Simulation summary

[HSE06 hybrid DFT] ZrTi3O8 (Pm, No. 6), Nb on the Ti site (Nb_Ti) (site 3 of 3), site fraction 1/6 (remark: doubtful): computed widest gap in the density of states around EF = 3.968 eV, total magnetic moment per cell = 0.500 Bohr magnetons, largest atomic spin magnetic moment = 0.097 Bohr magnetons
[DFT-LDA] TiSTe (P3m1, No. 156), free-standing 2D crystal, 2-layer stack: density of states within about 0.2 eV of the Fermi energy = 0.458 states/eV per atom